Simulation summary

We ran rev-vdW-DF2 on the reaction Ru(tmm)(CO)* → Ru(CO)* + tmm* on Ru/Si-terminated CsCl-type RuSi(110) (tmm: trimethylenemethane) (remark: this method missed its lab check; the barrier may be too low, as DFT didn't follow the whole path; DFT didn't follow the whole path) and found that its forward barrier E_a,fwd, referenced to the adsorbed reactant is 1.80 eV.
When an O atom (bonded to 1 In, 2 Ga and 1 Zn; 3.92 Å from the defect) at an O vacancy holding one H (charge +1; as H on metal; the missing O was bonded to 2 In and 1 Zn; nearest metals In at 2.1 Å, In at 2.1 Å, Zn at 2.7 Å, Zn at 3.6 Å and Zn at 3.6 Å) in a-InGaZnO4 (low density, 5.53 g/cc) is calculated with DFT (r2SCAN) (remark: such values missed their lab check; a learned potential made the glass), the ¹⁷O quadrupole coupling C_Q (eQV_zz/h) is 4.03 MHz and the asymmetry parameter of the nuclear quadrupole interaction is 0.13.
We ran LAK on r2SCAN geometries on a Zn atom (neighbours O at 1.96, 2.00, 2.02 and 2.06 Å; H at 1.80 Å; nearest metal In at 3.01 Å; 1.8 Å from the defect) at interstitial H (charge 0; as H on metal; nearest metals Zn at 1.7 Å, Zn at 1.8 Å, Zn at 2.9 Å, In at 3.1 Å and Zn at 3.2 Å) in amorphous In-Zn-O with In:Zn = 1:2 (remark: a learned potential made the glass; the isotropic part lacks core polarization; this form is never the stable one in HSE06) and found that its isotropic part of the ⁶⁷Zn hyperfine interaction is -32.7 MHz, its smallest-magnitude ⁶⁷Zn A-tensor principal component is -25.5 MHz, its ⁶⁷Zn hyperfine principal value (intermediate in magnitude) is -26.9 MHz and its ⁶⁷Zn hyperfine tensor eigenvalue of greatest magnitude is -45.7 MHz.
When a Ga atom (bonded to 4 O at 1.80 to 1.86 Å) in amorphous mixed oxide of indium, gallium and zinc in the atomic proportions 2:1:1 (defect-free, quenched sample 1) is calculated with HSE06 on r2SCAN geometries (remark: such values missed their lab check; a learned potential made the glass; the sign means little, as η is near 1), the ⁷¹Ga NMR quadrupolar coupling parameter C_Q is -15.0 MHz.
When the gas-phase reaction Ni(CO)3(py) → Ni(CO)2(py) + CO (py: pyridine) is calculated with CCSD(T)//PBE0-D3(BJ), the reaction enthalpy for bond cleavage at 298 K is 120.9 kJ mol⁻¹.
We ran r2SCAN+rVV10 on a free-standing (001) film of 6 cation layers cut from tetragonal (P42/nmc) ZrO2 (indexed on a 3.6 × 3.6 × 5.2 Å cell, with 2 HCl taken up on each face per 26 Å² cell) (remark: not checked against measurements) and found that its surface energy (mean of both faces, relative to the crystal and free HCl at 0 K) is -0.2 J/m², its energy with respect to the bulk monoclinic (P21/c) phase and isolated HCl at 0 K is 10.2 meV per cation, its energy of the uncleaved crystal above the bulk monoclinic phase (space group P21/c) is 60.9 meV per cation and its ΔE_ads per HCl vs. the bare slab (exothermic if negative) is -1.482 eV.
We ran harmonic transition-state theory on rev-vdW-DF2 on the reaction H2O* + F* → HF* + OH* on Mo(110) precovered with 10.7 F per nm² (1.12 nm² cell) (remark: this method missed its lab check on clean surfaces' barriers; the layer rearranges into a higher form than its reference, and a lower one may exist; the layer has a lower arrangement that the search missed) and found that its log10 k_fwd (s⁻¹ per site, unit coverages) at 200 °C is 7.1, its log10 k_fwd (s⁻¹ per site, unit coverages) at 300 °C is 8.4 and its log10 k_fwd (s⁻¹ per site, unit coverages) at 400 °C is 9.4.
When polar orthorhombic (Pca21) ZrO2 with Gd on 6.25% of the cation sites and compensating vacancies on 1.56% of the O sites ((111) film at -1% biaxial strain, one quasi-random Zr30Gd2O63 cell) is calculated with DFT (LDA) (remark: not checked against measurements), the unit-cell edge length a is 5.167 angstrom, the lattice constant b is 5.038 angstrom and the lattice parameter c is 5.077 angstrom.
We ran r2SCAN+rVV10 on polar orthorhombic (Pca21) HfO2 with Er on 6.25% of the cation sites and compensating vacancies on 1.56% of the O sites ((001) film at -2% biaxial strain, one quasi-random Hf30Er2O63 cell) (remark: not checked against measurements) and found that its tr(ε^S)/3 (static, relative) is 19.7, its through-thickness static dielectric constant at fixed strain is 21.3, its ε_∞ (mean) is 4.69, its clamped static relative permittivity along a (long axis) is 17.4, its low-frequency dielectric constant along [010], clamped cell is 20.3 and its κ along the polar axis c (static, fixed strain) is 21.3.
When HfCl4 adsorbed on a full inhibitor layer of acetic acid (bound by AcOH + OH* → C2H3O2* + H2O; 3.9 per nm²), less one molecule per cell, on amorphous Ta2O5 surface with an OH density of 4.7 nm⁻² (1.27 nm² cell) is calculated with transition-state theory on HSE06-D3(BJ)//r2SCAN+rVV10 (remark: not checked against measurements; one patch of a glass that a learned potential made; the slab has a lower form; with estimated vibrations), the Arrhenius desorption activation energy of the intact molecule at 250 °C is 2.15 eV, the log10 of the molecular desorption rate constant in s⁻¹ at 150 °C is -8.2, the log10 of the molecular desorption rate constant in s⁻¹ at 250 °C is -3.3 and the log10 of the molecular desorption rate constant in s⁻¹ at 350 °C is 0.0.
We ran rev-vdW-DF2//r2SCAN+rVV10 on the ligand transfer F* + SiHCl(CH3)2 → Cl* + SiHF(CH3)2, which hands Cl to a top Y atom (originally bonded to 8 F) on YF3(010) (1.66 nm² cell) (remark: not checked against measurements) and found that its initial-state adsorption energy E_ads (negative values indicate binding) is -0.48 eV, its ΔE_rxn (separated reactants → separated products) is -0.20 eV, its reaction energy before product desorption, relative to the separated reactants is -0.80 eV and its ΔE_des of the gaseous product is 0.60 eV.
We ran r2SCAN-D4/SMD//B3LYP-D4 with 12 explicit outer waters on the conversion of aqueous [Cu(C6H5N3)(H2O)5]²⁺ to [Cu(C6H4N3)(H2O)4]⁺ and H⁺ accompanied by loss of one H2O (ligand, in any protonation state: benzotriazole) (remark: the same calculation in ωB97M-V/SMD missed its lab check; the method's mean absolute error on like measurements is 2.6 log units) and found that its dissociation constant (pKa, 25 °C) is 0.2.